First-principles data

Crystal & Case & Theory & Remark & Lattice thermal conductivity perpendicular to the c axis at 300 K [W/mK] & κ$_{L}$ ∥ c at 300 K [W/mK] \\
\hline
4H-CSi & Sb dopant on a C site ($\mathrm{Sb_{C}}$), 4H polytype, C(h) site, q = +1, no phonon-carrier scattering, defect concentration 1×10²⁰ cm⁻³ & PBEsol (partly with r2SCAN force constants) + T-matrix and Boltzmann transport & the same calculation in r2SCAN missed its lab check on dopants that give free carriers; the defect's scattering is probably a little low; from a small supercell, whose images affect the defect strongly & 142 & 128 \\